Calculated properties

r2SCAN meta-GGA predicts that Ba2Ag2In [P4/mbm] has a unscreened plasma energy of free electrons of 3.61 eV, a lowest plasmon of 7.74 eV, a plasmonic quality −ε1/ε2 at 633 nm of 0.58, a sunlight absorbed by an opaque piece of 41 %, a daylight through a 10 nm film of 43 % and a width of hyperbolic range of 0.00 eV.

r2SCAN meta-GGA predicts that NpAl2 [Fd-3m] has a unscreened plasma energy of free electrons of 3.03 eV, a lowest plasmon of 14.53 eV, a plasmonic quality −ε1/ε2 at 633 nm of 0.14, a sunlight absorbed by an opaque piece of 38 %, a daylight through a 10 nm film of 19 % and a mean interband ε2 from 800 to 2500 nm of 51.

r2SCAN meta-GGA gives ScRhIrGa [F4̄3m, #216] a unscreened plasma energy of free electrons of 2.78 eV, a lowest plasmon of 14.49 eV, a plasmonic quality −ε1/ε2 at 633 nm of 0.17, a sunlight absorbed by an opaque piece of 45 %, a daylight through a 10 nm film of 32 % and a mean interband ε2 from 800 to 2500 nm of 41.

r2SCAN meta-GGA predicts that Ti₃B₃N [Cmcm, #63] has a unscreened plasma energy of free electrons of 2.99 eV, a least unscreened plasma energy over polarisations of 2.35 eV, a sunlight absorbed by an opaque piece of 44 %, a daylight through a 10 nm film of 22 % and a mean interband ε2 from 800 to 2500 nm of 39.

r2SCAN meta-GGA gives YRuIn₅ [P4/mmm, #123] a unscreened plasma energy of free electrons of 4.43 eV, a least unscreened plasma energy over polarisations of 4.22 eV, a lowest plasmon of 12.55 eV, a sunlight absorbed by an opaque piece of 42 %, a daylight through a 10 nm film of 20 % and a width of hyperbolic range of 0.00 eV.

r2SCAN meta-GGA predicts that MgRhPdCu [F4̄3m, #216] has a unscreened plasma energy of free electrons of 4.90 eV, a lowest plasmon of 15.68 eV, a plasmonic quality −ε1/ε2 at 633 nm of 0.29, a sunlight absorbed by an opaque piece of 38 %, a daylight through a 10 nm film of 23 % and a mean interband ε2 from 800 to 2500 nm of 31.

r2SCAN meta-GGA gives Pd₂Se [C2/c, #15] a unscreened plasma energy of free electrons of 4.69 eV, a least unscreened plasma energy over polarisations of 4.06 eV, a lowest plasmon of 13.69 eV, a plasmonic quality −ε1/ε2 at 633 nm of 0.50, a sunlight absorbed by an opaque piece of 33 % and a daylight through a 10 nm film of 26 %.

r2SCAN meta-GGA predicts that CsRbAlF₆ [P3m1, #156] has a unscreened plasma energy of free electrons of 0.45 eV, a least unscreened plasma energy over polarisations of 0.28 eV, a lowest plasmon of 1.12 eV, a width of clear window above plasmon of 9.66 eV, a sunlight absorbed by an opaque piece of 89 % and a daylight through a 10 nm film of 97 %.

r2SCAN meta-GGA gives V2Ni [Fmmm] a unscreened plasma energy of free electrons of 5.41 eV, a least unscreened plasma energy over polarisations of 4.64 eV, a lowest plasmon of 14.01 eV, a plasmonic quality −ε1/ε2 at 633 nm of 0.25, a sunlight absorbed by an opaque piece of 35 % and a daylight through a 10 nm film of 18 %.

r2SCAN meta-GGA gives Sm3Ru2Ge2 [Pbcm] a unscreened plasma energy of free electrons of 1.92 eV, a least unscreened plasma energy over polarisations of 1.28 eV, a lowest plasmon of 14.69 eV, a sunlight absorbed by an opaque piece of 43 %, a daylight through a 10 nm film of 22 % and a width of hyperbolic range of 0.00 eV.

r2SCAN meta-GGA gives Y2Pd5Ag [I4/mmm] a unscreened plasma energy of free electrons of 4.22 eV, a least unscreened plasma energy over polarisations of 4.14 eV, a lowest plasmon of 0.85 eV, a width of clear window above plasmon of 0.00 eV, a sunlight absorbed by an opaque piece of 48 % and a daylight through a 10 nm film of 15 %.

r2SCAN meta-GGA gives Ni₂PtSe₄ [P1̄, #2] a unscreened plasma energy of free electrons of 3.28 eV, a least unscreened plasma energy over polarisations of 2.78 eV, a lowest plasmon of 20.68 eV, a plasmonic quality −ε1/ε2 at 633 nm of 0.08, a sunlight absorbed by an opaque piece of 45 % and a daylight through a 10 nm film of 28 %.

r2SCAN+rVV10 predicts that Sr₂Ni₂Si [R3̄m, #166] has a unscreened plasma energy of free electrons of 4.67 eV, a least unscreened plasma energy over polarisations of 2.18 eV, a lowest plasmon of 11.26 eV, a plasmonic quality −ε1/ε2 at 633 nm of 0.37, a sunlight absorbed by an opaque piece of 42 % and a daylight through a 10 nm film of 50 %.

r2SCAN meta-GGA gives Ag₅Ga₃ [Pmm2, #25] a unscreened plasma energy of free electrons of 7.34 eV, a least unscreened plasma energy over polarisations of 6.91 eV, a lowest plasmon of 9.42 eV, a plasmonic quality −ε1/ε2 at 633 nm of 1.5, a sunlight absorbed by an opaque piece of 19 % and a daylight through a 10 nm film of 22 %.

r2SCAN meta-GGA gives Sc4PtGa3 [Pmm2] a unscreened plasma energy of free electrons of 3.10 eV, a least unscreened plasma energy over polarisations of 1.64 eV, a lowest plasmon of 13.94 eV, a plasmonic quality −ε1/ε2 at 633 nm of 0.30, a sunlight absorbed by an opaque piece of 43 % and a daylight through a 10 nm film of 34 %.

r2SCAN meta-GGA predicts that ScRu₃Al₂ [Cmmm, #65] has a unscreened plasma energy of free electrons of 5.26 eV, a least unscreened plasma energy over polarisations of 4.51 eV, a plasmonic quality −ε1/ε2 at 633 nm of 0.04, a sunlight absorbed by an opaque piece of 42 %, a daylight through a 10 nm film of 40 % and a mean interband ε2 from 800 to 2500 nm of 29.

r2SCAN meta-GGA predicts that PtAsO₄ [I4₁md, #109] has a unscreened plasma energy of free electrons of 2.95 eV, a least unscreened plasma energy over polarisations of 1.09 eV, a sunlight absorbed by an opaque piece of 61 %, a daylight through a 10 nm film of 56 %, a width of hyperbolic range of 0.03 eV and a mean interband ε2 from 800 to 2500 nm of 13.

r2SCAN meta-GGA gives BaTa2As2 [I4/mmm] a unscreened plasma energy of free electrons of 3.87 eV, a least unscreened plasma energy over polarisations of 2.29 eV, a lowest plasmon of 14.20 eV, a sunlight absorbed by an opaque piece of 57 %, a daylight through a 10 nm film of 40 % and a width of hyperbolic range of 0.21 eV.

r2SCAN meta-GGA predicts that Pd₅PtAu₂ [Pbam, #55] has a unscreened plasma energy of free electrons of 5.29 eV, a least unscreened plasma energy over polarisations of 5.22 eV, a plasmonic quality −ε1/ε2 at 633 nm of 0.79, a sunlight absorbed by an opaque piece of 27 %, a daylight through a 10 nm film of 25 % and a width of hyperbolic range of 0.00 eV.

r2SCAN meta-GGA predicts that ZrPd₁₅In₄ [P4/mmm, #123] has a unscreened plasma energy of free electrons of 3.67 eV, a least unscreened plasma energy over polarisations of 2.47 eV, a plasmonic quality −ε1/ε2 at 633 nm of 0.24, a sunlight absorbed by an opaque piece of 39 %, a daylight through a 10 nm film of 18 % and a width of hyperbolic range of 0.00 eV.

r2SCAN meta-GGA gives ScZrPdAu [F4̄3m, #216] a unscreened plasma energy of free electrons of 5.14 eV, a lowest plasmon of 12.16 eV, a plasmonic quality −ε1/ε2 at 633 nm of 0.68, a sunlight absorbed by an opaque piece of 40 %, a daylight through a 10 nm film of 54 % and a mean interband ε2 from 800 to 2500 nm of 23.

r2SCAN meta-GGA predicts that Ca₅Pd₂Ga [I4/mcm, #140] has a unscreened plasma energy of free electrons of 2.21 eV, a least unscreened plasma energy over polarisations of 2.03 eV, a lowest plasmon of 9.67 eV, a plasmonic quality −ε1/ε2 at 633 nm of 0.70, a sunlight absorbed by an opaque piece of 38 % and a daylight through a 10 nm film of 38 %.

r2SCAN+rVV10 gives La₆As₂P₃Te [C2/m, #12] a unscreened plasma energy of free electrons of 2.78 eV, a least unscreened plasma energy over polarisations of 2.63 eV, a lowest plasmon of 0.84 eV, a width of clear window above plasmon of 0.36 eV, a sunlight absorbed by an opaque piece of 67 % and a daylight through a 10 nm film of 48 %.

r2SCAN meta-GGA predicts that Zr₂IrCu [Fm3̄m, #225] has a unscreened plasma energy of free electrons of 4.55 eV, a lowest plasmon of 14.17 eV, a plasmonic quality −ε1/ε2 at 633 nm of 0.57, a sunlight absorbed by an opaque piece of 42 %, a daylight through a 10 nm film of 44 % and a mean interband ε2 from 800 to 2500 nm of 42.